## Hf5Al3 (space group P63/mcm), Al 2p core level, reference: aluminium, in space group 225
r2SCAN meta-GGA results
binding energy below the Fermi energy: 70.85 eV
core-level ΔEb: -1.85 eV
initial-state term of the binding energy shift ΔEB: -2.01 eV
screening correction to the initial-state core-level shift: 0.16 eV

## TaTe4 (space group P4/mcc), Te 3d5/2 core level
HSE06 hybrid DFT results
binding energy below the Fermi energy: 569.93 eV

## V2C (space group Pbcn), C 1s core level, reference: graphite, in space group 194
r2SCAN meta-GGA results
binding energy below the Fermi energy: 281.97 eV
core-level ΔEb: -2.43 eV
initial-state term of the binding energy shift ΔEB: -1.28 eV
screening correction to the initial-state core-level shift: -1.15 eV

## Ru4PrSb12 (space group Im-3), Sb 3d5/2 core level
HSE06 hybrid DFT results
binding energy below the Fermi energy: 524.58 eV

## Pt3Ge (space group I4/mcm), Ge 3d core level, reference: germanium, in space group 227
r2SCAN meta-GGA results
binding energy below the Fermi energy: 29.87 eV
core-level ΔEb: 0.51 eV
initial-state term of the binding energy shift ΔEB: 0.75 eV
screening correction to the initial-state core-level shift: -0.23 eV

## Pt6Pd23Sb (space group I4/mmm), Pt 4f core level, reference: platinum, in space group 225
r2SCAN meta-GGA results
binding energy below the Fermi energy: 70.86 eV
core-level ΔEb: -0.21 eV
initial-state term of the binding energy shift ΔEB: -0.36 eV
screening correction to the initial-state core-level shift: 0.15 eV

## Sn3Ti2 (space group Cmce), Ti 2p core level, reference: titanium, in space group 194
r2SCAN meta-GGA results
binding energy below the Fermi energy: 453.82 eV
core-level ΔEb: 0.02 eV
initial-state term of the binding energy shift ΔEB: 0.07 eV
screening correction to the initial-state core-level shift: -0.06 eV

## Al3Cu2 (space group P-3m1), Al 2p core level, reference: aluminium, in space group 225
r2SCAN meta-GGA results
binding energy below the Fermi energy: 72.97 eV
core-level ΔEb: 0.27 eV
initial-state term of the binding energy shift ΔEB: 0.16 eV
screening correction to the initial-state core-level shift: 0.11 eV

## antiperovskite Sc3InN (space group Pm-3m), Sc 2p core level, reference: scandium, in space group 194
r2SCAN meta-GGA results
binding energy below the Fermi energy: 398.64 eV
core-level ΔEb: 0.34 eV
initial-state term of the binding energy shift ΔEB: 0.22 eV
screening correction to the initial-state core-level shift: 0.12 eV

## hexagonal TaSi2, Ta 4f7/2 core level
HSE06 hybrid DFT results
binding energy below the Fermi energy: 22.21 eV

## CuGe (space group P6_3/mmc), Cu 2p core level, reference: copper, in space group 225
r2SCAN meta-GGA results
binding energy below the Fermi energy: 933.54 eV
core-level ΔEb: 0.84 eV
initial-state term of the binding energy shift ΔEB: 0.98 eV
screening correction to the initial-state core-level shift: -0.13 eV

## Y2B3C2 (space group Cmmm), C 1s core level
HSE06 hybrid DFT results
binding energy below the Fermi energy: 281.79 eV